Computed values

[DFT-r2SCAN] Ca3Cu2Zn2P4 (P-3m1), (10-11) surface, ending in Ca (out of CaP) over Cu, P (out of CaP) and P, from the bulk band edges: IP = 2.3 eV
[DFT-HSE06] SnMnCa(001) surface (P4/nmm), outermost layer Ca, subsurface Sn, from the bulk band edges: IP = 2.7 eV
[DFT-HSE06] marcasite-type iron diselenide(010) surface (Pnnm), outermost layer Se, subsurface Fe, from the bulk band edges: IP = 5.3 eV
[r2SCAN+U+rVV10] TiCsBr₃(010) surface (C2/m), outermost layer a half-occupied layer of Br, subsurface CsTiBr, from the bulk band edges: IP = 4.8 eV
[DFT-HSE06] barium orthothiosilicate(101) surface (Pnma), outermost layer 2 S, subsurface Ba and S, from the bulk band edges: IP = 5.5 eV
[DFT-HSE06] PtSr₄O₆(10-11) surface (R-3c), outermost layer Sr, subsurface O, from the bulk band edges: IP = 4.7 eV
[r2SCAN+rVV10] rock-salt PbSe (Fm-3m), (100) surface, ending in PbSe over PbSe, from the bulk band edges: IP = 4.4 eV
[DFT-r2SCAN] Sc₃SbO₇(001) surface (C222₁), outermost layer 2 O, subsurface ScSb, from the bulk band edges: IP = 6.7 eV